Simulation summary

formula	symmetry	functional	formation enthalpy [eV/atom]
orthorhombic BeSiSb2	Pmma, orthorhombic	DFT-r2SCAN	0.03
rhombohedral SrAl2O(BO3)2	R32, rhombohedral	DFT-r2SCAN	-3.06
Cs2Te2S	Pnma	HSEsol	-0.88
Nb2VSi6	C222	DFT-r2SCAN	-0.49
Ac2PbSe	R-3m	r2SCAN+rVV10	-1.47
K2Hf3O6(O2)	P-1	r2SCAN0	-2.98
2H-BaMnO3	P63/mmc	r2SCAN+U	-2.54
AgCuHgZnBr6	C2	r2SCAN+rVV10	-0.59